DFT results

At the r2SCAN + spin-orbit coupling level, Zr3Co2RuGa3 [P-62m] shows a μ_orb of Co (spins ∥ c) of 0.046 μB and a cobalt orbital moment m_orb for S ∥ a of 0.049 μB.